{"compound": "wurtzite GaN", "system": "substitutional As on the N site neighboring substitutional Mn on the Ga site (As_{N}–Mn_{Ga}), charge 0, spin 2, about C3v symmetry, nucleus: Ga with 3 N at 1.93 to 1.94 Å and 1 As at 2.30 Å, 3.86 Å from the atom with the most spin, mean of 3 alike", "method": "HSE06", "remark": "the isotropic part lacks core polarization", "isotropic hyperfine parameter a(⁶⁹Ga) [MHz]": 9.57, "dipolar hyperfine coupling T(⁶⁹Ga) (A∥ = A_iso + 2T) [MHz]": 0.80}
{"compound": "zinc-blende GaP", "system": "P-on-Ga antisite (P_{Ga}), charge -1, spin 1/2, about C3v symmetry, nucleus: Ga with 4 P at 2.36 Å, 7.77 Å from the atom with the most spin, mean of 6 alike", "method": "r²SCAN on HSE06 geometries", "remark": "the isotropic part lacks core polarization; in a test radical the isotropic part was over 25% off the all-electron value", "isotropic hyperfine parameter a(⁶⁹Ga) [MHz]": 48.4, "dipolar hyperfine coupling T(⁶⁹Ga) (A∥ = A_iso + 2T) [MHz]": 1.12}
{"compound": "InGaZnO₄", "space_group": "P2/m", "system": "Zn-on-Ga antisite neighboring an O monovacancy (Zn_{Ga}–V_{O}), Ga and Zn ordered in rows, charge 0, spin 1/2, on the O site with 2 Ga and 2 Zn at a mean 1.99 Å, about Cs symmetry, nucleus: Ga with 5 O at 1.86 to 2.17 Å, 3.35 Å from the atom with the most spin, mean of 2 alike", "method": "HSE06", "remark": "this charge is never the stable one; the isotropic part lacks core polarization", "isotropic hyperfine parameter a(⁶⁹Ga) [MHz]": 30.0, "dipolar hyperfine coupling T(⁶⁹Ga) (A∥ = A_iso + 2T) [MHz]": 0.82}
{"compound": "beta-Ga₂O₃", "space_group": "C2/m", "system": "substitutional Mo on the Ga site (Mo_{Ga}), charge +2, spin 1/2, on the Ga site with 6 O at a mean 2.00 Å, about Cs symmetry, nucleus: Ga with 6 O at 1.91 to 2.11 Å, 3.14 Å from the atom with the most spin, mean of 2 alike", "method": "DD-PBE0 on HSE06 geometries", "remark": "the isotropic part lacks core polarization", "isotropic hyperfine parameter a(⁶⁹Ga) [MHz]": 125, "dipolar hyperfine coupling T(⁶⁹Ga) (A∥ = A_iso + 2T) [MHz]": 3.41}
{"compound": "ordered Hf₀.₅Zr₀.₅O₂", "space_group": "Pc", "system": "substitutional Ga on the Hf site neighboring substitutional Sc on the Hf site (Ga_{Hf}–Sc_{Hf}), polar orthorhombic phase, Hf and Zr in alternate (001) planes, charge -1, spin 1/2, about C1 symmetry, nucleus: Ga with 6 O at 1.98 to 2.06 Å, part of the defect, 2.0 Å from the atom with the most spin", "method": "PBEsol on HSE06 geometries", "remark": "this charge is never the stable one; the isotropic part lacks core polarization", "isotropic hyperfine parameter a(⁶⁹Ga) [MHz]": -86.7, "dipolar hyperfine coupling T(⁶⁹Ga) (A∥ = A_iso + 2T) [MHz]": 0.72}
{"compound": "zinc-blende GaAs", "space_group": "F-43m", "system": "Sn on Ga's site next to interstitial H, charge +1, spin 1/2, about C3v symmetry, nucleus: Ga with 4 As at 2.44 to 2.48 Å and 1 H at 2.74 Å, 4.1 Å from the atom with the most spin, mean of 3 alike", "method": "HSE06", "remark": "this charge is never the stable one; the isotropic part lacks core polarization", "isotropic hyperfine parameter a(⁶⁹Ga) [MHz]": 67.0, "dipolar hyperfine coupling T(⁶⁹Ga) (A∥ = A_iso + 2T) [MHz]": 3.18}
{"compound": "monoclinic ZrO₂", "system": "substitutional Ga on the Zr site (Ga_{Zr}), charge 0, spin 1/2, about C1 symmetry, nucleus: Ga with 6 O at 1.91 to 2.16 Å, part of the defect, 2.16 Å from the atom with the most spin", "method": "r²SCAN on HSE06 geometries", "remark": "a lower, rearranged state exists; the isotropic part lacks core polarization; in a test radical the isotropic part was over 25% off the all-electron value", "isotropic hyperfine parameter a(⁶⁹Ga) [MHz]": -42.6, "dipolar hyperfine coupling T(⁶⁹Ga) (A∥ = A_iso + 2T) [MHz]": -0.95}
{"compound": "diamond (C)", "system": "Ga at a substitutional site (Ga_{C}), charge 0, spin 1/2, about C3v symmetry, nucleus: Ga with 4 C at 1.78 to 1.86 Å, part of the defect, 1.86 Å from the atom with the most spin", "method": "HSE06", "remark": "the isotropic part lacks core polarization", "isotropic hyperfine parameter a(⁶⁹Ga) [MHz]": -155, "dipolar hyperfine coupling T(⁶⁹Ga) (A∥ = A_iso + 2T) [MHz]": 77.4}